Simulation summary

With CCSD(T)//ωB97X-D3(BJ), we obtain for dissociative ionization of gaseous HfH₂Cl₂ into HfH₂Cl + Cl⁺ + 2 e⁻ by electron impact (remark: not checked against measurements) a thermochemical threshold energy at 0 K of 18.41 eV. Calculations on oxygen vacancy in amorphous indium–gallium–zinc oxide (In:Ga:Zn atomic ratio 5:1:3) (mean over 3 sites with 4 In around the O site) with HSE06 (remark: a learned potential made the glass; probably too shallow; leaves out levels buried in the valence band; some of its traps are shallow in r2SCAN, and may ionise in a larger cell) yield a filled Kohn-Sham defect level relative to the conduction band minimum (charge 0) of -0.87 eV. Calculations on H2S adsorbed on bare amorphous HfO2 (coverage 0.84 per nm², intact) with r2SCAN+rVV10 (remark: one small patch, and a learned potential made the glass; at best metastable, as a reacted form is lower in r2SCAN+rVV10) yield a shortest bond from adsorbate S to surface Hf of 2.75 Å, a shortest hydrogen bond (S-H···O, from the adsorbate's H to the acceptor) of 1.72 Å and a largest change in S-H bond length on adsorption of 0.070 Å. With PBEsol on rescaled r2SCAN geometries, we obtain for a free-standing 0.44 nm thick (100) film of Ru2Si in Pnma (10 atomic layers, both faces Ru-terminated and cut 0.18 Å above the next Si layer, 300 K, current along [001]) (remark: not checked against measurements; functionals differ widely on its moments) a ballistic conductance per width (Fermi level shifted by -0.2 eV) of 3.01 G₀/nm, a ballistic conductance per width (Fermi level shifted by -0.1 eV) of 3.04 G₀/nm, a ballistic conductance per width (Fermi level shifted by +0.1 eV) of 2.20 G₀/nm and a ballistic conductance per width (Fermi level shifted by +0.2 eV) of 2.32 G₀/nm. With RPBE//rev-vdW-DF2, we obtain for adsorbed CHCN on Co(0001) (remark: the same calculation in rev-vdW-DF2 missed its lab check) a formation energy (against CH4(g), NH3(g) and H2(g)) of 4.45 eV. Calculations on the gas-phase reaction AlH(CH3)Br → Al(CH3) + HBr with PBE0-D3(BJ) yield a magnitude of the transition state's imaginary frequency of 462 cm-1, a Al-H distance in the transition state (breaking bond) of 1.769 Å, a Al-Br distance in the transition state (breaking bond) of 2.874 Å and a Br-H distance in the transition state (forming bond) of 1.693 Å. Calculations on the gas-phase reaction MoO2Cl → MoOCl + O with r2SCAN+rVV10//PBE0-D3(BJ) (remark: not checked against measurements) yield a reaction enthalpy at 298 K of 634.3 kJ/mol. Calculations on a Ga atom (bonded to 4 O at 1.81 to 1.92 Å) in underdense amorphous InGaZnO₄ of density 4.75 g/cm³ (defect-free, quenched sample 4) with r2SCAN with semicore states (remark: such values missed their lab check; a learned potential made the glass) yield a quadrupole coupling C_Q of ⁷¹Ga of 34.8 MHz. With r2SCAN-D4//ωB97X-D3(BJ), we obtain for the gas-phase ion-pair formation e⁻ + Ti(OEt)2 → Ti(OEt)⁺ + OEt⁻ + e⁻ (remark: not checked against measurements) a thermochemical threshold energy at 0 K of 9.26 eV. Calculations on a C atom (bonded to 3 H and Si; one of 3 alike) of intact adsorbed SiMe3Cl on uncovered (0001) face of ruthenium (coverage 0.99 per nm²) with PBEsol ΔSCF on r2SCAN+rVV10 geometries (remark: its lab check passed, but had no case like this; at best metastable, as a reacted form is lower) yield a core-level C 1s binding energy (from the Fermi level, calibrated to one measured line) of 284.13 eV. With r2SCAN+rVV10//rev-vdW-DF2, we obtain for AlH(Me-amd) adsorbed on Ir(111) (Me-amd: N,N'-dimethylacetamidinate) (remark: the same calculation in rev-vdW-DF2 missed its lab check; a bond is so stretched that an adsorbate may be little more than its pieces) a formation energy (against Al(s), CH4(g), NH3(g) and H2(g)) of 0.58 eV. Calculations on an isolated neutral Mg–La atom pair (lowest electronic state found, relative to the separate atoms) with scalar-relativistic r2SCAN (remark: not checked against measurements; r2SCAN's free La atom has a configuration that isn't the lowest in CCSD(T)) yield an interaction energy (1.5 Å apart) of 23.05 eV, an interaction energy (1.6 Å apart) of 16.34 eV, an interaction energy (1.8 Å apart) of 8.285 eV, an interaction energy (2 Å apart) of 4.279 eV, an interaction energy (2.2 Å apart) of 2.107 eV and an interaction energy (2.4 Å apart) of 0.789 eV.